First-principles data

At the LDA level, LaPd3S4 (space group Pm-3n, cubic) shows a formation energy of -1.07 eV atom⁻¹. At the r2SCAN level, Li2MgTi3O8 (space group P4332, cubic) shows a formation energy of -3.09 eV atom⁻¹. At the r2SCAN level, TiB4 (space group C2/m, monoclinic) shows a formation energy of -0.52 eV atom⁻¹. At the r2SCAN level, Cs2PbW3O12 (space group P4332, cubic) shows a formation energy of -2.15 eV atom⁻¹. At the r2SCAN level, ScReIr6 (space group Fm-3m, cubic) shows a formation energy of -0.48 eV atom⁻¹. Measurements on BeAl2O4 (Pnma) find a formation enthalpy of -549.4 kcal/mol (298 K). At the r2SCAN level, beryllium aluminum oxide (space group R-3, rhombohedral) shows a formation energy of -3.20 eV atom⁻¹. At the r2SCAN level, Sr3AlHfTaO9 (space group P3m1) shows a formation energy of -3.44 eV atom⁻¹. At the r2SCAN level, MgBe2(PO4)2 (space group R3, rhombohedral) shows a formation energy of -2.72 eV atom⁻¹. According to r2SCAN, Ca3MgO4 (space group Pm-3m, cubic) has a formation energy of -3.04 eV atom⁻¹. According to r²SCAN+rVV10, CsRb2Pd4Sn2 (space group Fmm2) has a formation energy of -0.32 eV atom⁻¹. According to r2SCAN, SrCaTi2O6 (space group Pmc21) has a formation energy of -3.44 eV atom⁻¹. According to r2SCAN, In2SiF6 (space group Fm-3m, cubic) has a formation energy of -2.73 eV atom⁻¹. According to r²SCAN+U, Sr8Ti7O20(O2)2 (space group Cmce) has a formation energy of -3.22 eV atom⁻¹. According to r²SCAN+rVV10, Mg4N2Te (space group Fd-3m, cubic) has a formation energy of -0.84 eV atom⁻¹. At the r2SCAN level, MgV10Cu7 (space group C2/m, monoclinic) shows a formation energy of 0.02 eV atom⁻¹. At the r²SCAN+U level, CuNi9O10 (space group P-1, triclinic) shows a formation energy of -1.17 eV atom⁻¹. According to r2SCAN, La3Al (space group Pm-3m) has a formation energy of -0.22 eV atom⁻¹. At the r²SCAN+rVV10 level, Ba2Sn2Bi (space group Cmmm, orthorhombic) shows a formation energy of -0.84 eV atom⁻¹. According to r2SCAN, InAl2F9 (space group P321, trigonal) has a formation energy of -3.49 eV atom⁻¹. According to r²SCAN+rVV10, LuBiO4 (space group I41/amd, tetragonal) has a formation energy of -2.03 eV atom⁻¹. At the r2SCAN level, Ni2Pd4AgAu3 (space group C2/m, monoclinic) shows a formation energy of -0.05 eV atom⁻¹. According to SCAN, Cu3MoAsSe3 (space group Pma2, orthorhombic) has a formation energy of -0.30 eV atom⁻¹. According to r2SCAN, W4PtC3 (space group P-6m2, hexagonal) has a formation energy of -0.16 eV atom⁻¹. According to r2SCAN, ZrSi2N4 (space group P63/mmc, hexagonal) (spin-paired calculation) has a formation energy of -1.16 eV atom⁻¹. At the r2SCAN level, Zr10ON10 (space group P1, triclinic) shows a formation energy of -2.02 eV atom⁻¹. According to r²SCAN+rVV10, Ba3Sr2Sn4O13 (space group P4/mmm) has a formation energy of -2.61 eV atom⁻¹. According to r2SCAN, barium metatantalate (space group Pmma, orthorhombic) has a formation energy of -3.26 eV atom⁻¹. At the r2SCAN level, Mg4Au5Hg2 (space group I4/mmm, tetragonal) shows a formation energy of -0.43 eV atom⁻¹. According to r²SCAN+rVV10, CsSc3S5 (space group C2/m, monoclinic) has a formation energy of -2.17 eV atom⁻¹. According to r2SCAN, ordered Sc0.8In0.2N (space group I4/m, tetragonal) has a formation energy of -1.71 eV atom⁻¹. According to r²SCAN+rVV10, CsPt2Te3 (space group R-3m, rhombohedral) has a formation energy of -0.68 eV atom⁻¹. According to r2SCAN, Tm8C3S6 (space group P-31m) has a formation energy of -1.83 eV atom⁻¹.